First-principles data

Formula; Symmetry; Case; Theory; Atomic volume [Å3/atom]
trigonal Co3Ni5Al4; P3m1; -; GGA-PBEsol; 11
rhombohedral AlZn2SbO6; R3; -; optB88-vdW; 11
hexagonal Sc5Ge3; P63/mcm; uniaxially strained by +1.6% along [1-100]; HISS; 20
trigonal Hf2MoSiC4; P3m1; P3m1 site ordering, fraction of unlike pairs = 30%; GGA-PBEsol; 13
cubic In2Si; Fm-3m; -; vdW-DF-cx; 25
Ba4GeTeIBr; Imma; Imma order with 100% unlike pairs; HSE06; 43
rhombohedral NiCu2Sn4; R-3m; (0001) in-plane biaxial strain of -1.5%; MACE-MPA-0 (machine-learned potential); 20
orthorhombic ordered Cs2HgAs0.5Sb0.5; Amm2; -; GGA-PBEsol; 44